First-principles data

Within r²SCAN+rVV10, a freestanding sheet of Se3Sn2 (#164) (layer count 2) is found to have an electronic density of states near the Fermi level (within about 0.2 eV) of 0.357 states/eV per atom. Within PBEsol, the (100) surface of Ni2ZrGe2 (P4/nmm) (5.7 Å film) is found to have an electronic density of states near the Fermi level (within about 0.2 eV) of 0.761 states/eV per atom. Au2CoCuSn4(11-20) (#156) (6.2 Å thin film) was studied in r²SCAN+rVV10, where its electronic density of states near the Fermi level (within about 0.2 eV) equals 0.621 states/eV per atom. Within PBEsol, the (100) surface of AmOCl (P4/nmm) (3.9 Å film) (remark: doubtful) is found to have an electronic density of states near the Fermi level (within about 0.2 eV) of 1.096 states/eV per atom and an electron spin polarization in an energy window around EF of 100 %. Within BEEF-vdW, CNTa2(11-20) (#187) (6.0 Å thin film) is found to have an electronic density of states near the Fermi level (within about 0.2 eV) of 0.594 states/eV per atom. Within PBEsol, GeMo3Si5(010) (#44) (4.8 Å thin film) is found to have an electronic density of states near the Fermi level (within about 0.2 eV) of 0.892 states/eV per atom. Pd2SbZr(10-10) (#194) (11.5 Å thin film) was studied in r2SCAN, where its electronic density of states near the Fermi level (within about 0.2 eV) equals 0.399 states/eV per atom. Within rev-vdW-DF2, GaTeY2 (#166) is found to have an electronic density of states near the Fermi level (within about 0.2 eV) of 0.413 states/eV per atom and a mean carrier speed at the Fermi energy of 5.179 10⁵ m/s. AlCoRh2(11-20) (#156) (6.7 Å thin film) was studied in r2SCAN, where its electronic density of states near the Fermi level (within about 0.2 eV) equals 0.837 states/eV per atom, its electron spin polarization in an energy window around EF equals -3.47 % and its largest single-site spin moment (m_max) equals 2.024 μ_B. Within PBEsol, LaNiRhSbSn(100) (#129) (6.6 Å thin film) (remark: doubtful) is found to have an electronic density of states near the Fermi level (within about 0.2 eV) of 0.812 states/eV per atom. Al3Ga2PtSc3 (#189) was studied in r²SCAN+D3(BJ)-ATM, where its electronic density of states near the Fermi level (within about 0.2 eV) equals 0.246 states/eV per atom. Cu5Pt6Sb(001) (#71) (17.8 Å thin film) was studied in PBEsol, where its electronic density of states near the Fermi level (within about 0.2 eV) equals 0.474 states/eV per atom. Within HSE06, a freestanding sheet of Al2Ni2Se5 (#164) (layer count 2) (remark: not the ground state; doubtful) is found to have an electronic density of states near the Fermi level (within about 0.2 eV) of 0.301 states/eV per atom. Within vdW-DF-C09, the (010) surface of Ti3Ir2CuGaAl2 (Amm2) (6.2 Å film) is found to have an electronic density of states near the Fermi level (within about 0.2 eV) of 0.762 states/eV per atom. Within r2SCAN, Sc2Pd2Ga (Immm) is found to have an electronic density of states near the Fermi level (within about 0.2 eV) of 0.592 states/eV per atom. Ag3In(100) (#59) (7.1 Å thin film) was studied in r2SCAN, where its electronic density of states near the Fermi level (within about 0.2 eV) equals 0.448 states/eV per atom. A (100)-cut slab of CrRh8 (~8 Å thick ({110} of the parent cubic lattice), outermost Rh replaced by Au) was studied in TM, where its electronic density of states near the Fermi level (within about 0.2 eV) equals 1.160 states/eV per atom, its electron spin polarization in an energy window around EF equals 21.81 % and its largest single-site spin moment (m_max) equals 1.903 μ_B. La5PSe4(100) (#139) (8.5 Å thin film) was studied in PBEsol, where its electronic density of states near the Fermi level (within about 0.2 eV) equals 0.657 states/eV per atom. AlHf4P(100) (#97) (6.5 Å thin film) was studied in MS1, where its electronic density of states near the Fermi level (within about 0.2 eV) equals 0.685 states/eV per atom. B4Nb3(100) (#71) (7.8 Å thin film) was studied in r²SCAN+SOC, where its electronic density of states near the Fermi level (within about 0.2 eV) equals 0.272 states/eV per atom. CuF6LiNa (#149) was studied in PBEsol, where its electronic density of states near the Fermi level (within about 0.2 eV) equals 0.591 states/eV per atom, its electron spin polarization in an energy window around EF equals 99.97 % and its largest single-site spin moment (m_max) equals 0.509 μ_B. Within HSE06, the (110) surface of Zr5RhZn4 (P4/mmm) (4.7 Å film) is found to have an electronic density of states near the Fermi level (within about 0.2 eV) of 0.735 states/eV per atom. The (11-20) surface of MgTi2C (R-3m) (9.2 Å film) was studied in TM, where its electronic density of states near the Fermi level (within about 0.2 eV) equals 0.867 states/eV per atom. Within r2SCAN, the (110) surface of WCu4Al3 (P4/mmm) (3.9 Å film) is found to have an electronic density of states near the Fermi level (within about 0.2 eV) of 0.363 states/eV per atom.